Ru2PtAgAl6 (Amm2, orthorhombic) / AM05 / density of states within about 0.2 eV of the Fermi level 0.156 states/eV per atom
CoPtNiSi3 (Pmm2, orthorhombic), -0.5% (100) biaxial strain / PBEsol / density of states within about 0.2 eV of the Fermi level 0.551 states/eV per atom / energy relative to the unstrained cell 0.232 meV/atom / mean in-plane stress, positive in tension -0.472 GPa
Cu7Ag (Fm-3m), on the lattice of Pd7Ag / BEEF-vdW / density of states within about 0.2 eV of the Fermi level 0.355 states/eV per atom / elastic constant C11 52.27 GPa / elastic constant C12 22.67 GPa
MoRhCoCu (F-43m, no. 216) / LDA (remark: not the ground state) / density of states within about 0.2 eV of the Fermi level 1.079 states/eV per atom / mean Fermi velocity 1.962 10⁵ m/s / largest spin moment on one atom 0.000 μB
Ti3Te (Pm-3n), -1% uniaxial strain along [001] / WC / density of states within about 0.2 eV of the Fermi level 1.521 states/eV per atom
Cs<sub>2</sub>CuCl<sub>3</sub>Br (I4mm, no. 107) / PBEsol / density of states within about 0.2 eV of the Fermi level 0.479 states/eV per atom / shear modulus (Hill average) 6.88 GPa / Young's modulus (Hill average) 18.32 GPa / elastic constant C11 29.15 GPa / elastic constant C12 16.58 GPa / elastic constant C13 10.45 GPa
Pt<sub>5</sub>Cu (P-6m2, no. 187) / BLYP / density of states within about 0.2 eV of the Fermi level 1.302 states/eV per atom
VPtSe3Te (Pm) / TASK / density of states within about 0.2 eV of the Fermi level 0.101 states/eV per atom / spin polarisation near the Fermi level 34.71 % / largest spin moment on one atom 1.693 μB
W<sub>2</sub>CrTe<sub>4</sub>Se<sub>2</sub> (P3m1, no. 156) / rev-vdW-DF2 / density of states within about 0.2 eV of the Fermi level 0.351 states/eV per atom / spin polarisation near the Fermi level 61.10 % / largest spin moment on one atom 2.353 μB
Co<sub>5</sub>In<sub>2</sub>Ni (R3m, no. 160), (10-10) in-plane biaxial strain of +2% / HSE06 / density of states within about 0.2 eV of the Fermi level 0.241 states/eV per atom / spin polarisation near the Fermi level -13.84 % / largest spin moment on one atom 2.336 μB
IrSn (Pm-3m, no. 221) / HSE06 / density of states within about 0.2 eV of the Fermi level 0.691 states/eV per atom / mean Fermi velocity 6.107 10⁵ m/s / energy relative to the P63/mmc structure 356.4 meV/atom
Hf<sub>2</sub>TiN (Cmmm, no. 65) / MS1 / density of states within about 0.2 eV of the Fermi level 0.577 states/eV per atom / mean Fermi velocity 3.381 10⁵ m/s
OsB<sub>2</sub> (Pmmn, no. 59), same cell size and shape as FeB<sub>2</sub> / PBEsol / density of states within about 0.2 eV of the Fermi level 0.263 states/eV per atom
Al<sub>2</sub>B<sub>3</sub>N<sub>3</sub>P<sub>2</sub> (I-4m2, no. 119) / MS-B86bl / density of states within about 0.2 eV of the Fermi level 0.227 states/eV per atom
InPt<sub>5</sub>Pd<sub>2</sub> (I4/mmm, no. 139) / r2SCAN / density of states within about 0.2 eV of the Fermi level 1.058 states/eV per atom
CoInRu<sub>4</sub> (Pm, no. 6), same cell size and shape as CoInNi<sub>4</sub> / r2SCAN / density of states within about 0.2 eV of the Fermi level 1.009 states/eV per atom
CoCuAl<sub>3</sub> (I4mm, no. 107) / v2-sregTM / density of states within about 0.2 eV of the Fermi level 0.415 states/eV per atom
CoNiCu<sub>4</sub>Al<sub>4</sub> (Cm, no. 8), -0.5% [001] uniaxial strain / PBEsol / density of states within about 0.2 eV of the Fermi level 0.543 states/eV per atom / energy relative to the unstrained cell 0.162 meV/atom / uniaxial stress, positive in tension -0.640 GPa
Nb<sub>5</sub>CN<sub>4</sub> (R-3m, no. 166), at 5 GPa / HSE06 / density of states within about 0.2 eV of the Fermi level 0.371 states/eV per atom
Hf<sub>2</sub>Te (Cmcm, no. 63) / r2SCAN / density of states within about 0.2 eV of the Fermi level 0.525 states/eV per atom
C49 TiSi<sub>2</sub> (Cmcm, no. 63) / WC / density of states within about 0.2 eV of the Fermi level 0.266 states/eV per atom
ZrMo<sub>2</sub>C<sub>2</sub> (Immm, no. 71) / SCAN+rVV10 / density of states within about 0.2 eV of the Fermi level 0.546 states/eV per atom
Zr<sub>2</sub>NiRu (Pmc2<sub>1</sub>, no. 26) / LDA / density of states within about 0.2 eV of the Fermi level 0.586 states/eV per atom
Hf<sub>6</sub>CrSn<sub>2</sub> (P-62m, no. 189) / r²SCAN+rVV10 / density of states within about 0.2 eV of the Fermi level 0.790 states/eV per atom
Nb3Cr2 (I4/mmm) / HLE17 / density of states within about 0.2 eV of the Fermi level 0.931 states/eV per atom
LuZrSi<sub>2</sub> (Amm2, no. 38) / LDA / density of states within about 0.2 eV of the Fermi level 0.432 states/eV per atom / mean Fermi velocity 3.906 10⁵ m/s
Ti3Co3Ge2Si (P-62m) / PBEsol / density of states within about 0.2 eV of the Fermi level 0.845 states/eV per atom / spin polarisation near the Fermi level 3.19 % / largest spin moment on one atom 0.090 μB
Y<sub>4</sub>PtAl<sub>3</sub> (Pmm2, no. 25), (010) plane strained biaxially by -4.5%, remaining dimensions unchanged / LDA / density of states within about 0.2 eV of the Fermi level 0.890 states/eV per atom
YbNiAs (P-62m, no. 189), at 6 GPa / LAK / density of states within about 0.2 eV of the Fermi level 0.478 states/eV per atom
Pt5Rh3 (R-3m) / r2SCAN (remark: doubtful) / density of states within about 0.2 eV of the Fermi level 1.793 states/eV per atom
TiBi (P2<sub>1</sub>3, no. 198), same cell size and shape as ZrBi / vdW-DF-cx / density of states within about 0.2 eV of the Fermi level 0.764 states/eV per atom
Zr<sub>2</sub>WAg (P4/mmm, no. 123) / LAK / density of states within about 0.2 eV of the Fermi level 0.805 states/eV per atom / mean Fermi velocity 4.011 10⁵ m/s